Within RPBE, In2GaAlO6 (space group R3) (+2% biaxial strain in the (0001) plane) is found to have a m_e* of 0.19 mₑ.

tetragonal MgZnO2 (space group P4/mmm) (uniaxial strain ε = +2% along [100]) was studied in LDA (VWN), where its m_e* equals 0.25 mₑ.